Calculated properties

* Ru at the Σ3 (111)[1-10] symmetric tilt grain boundary in bcc W, substituting on the most compressed W site, one solute atom per 0.70 nm²: r²SCAN (remark: this method missed its lab check) segregation energy from a substitutional site in bulk W (negative if bound) -1.54 eV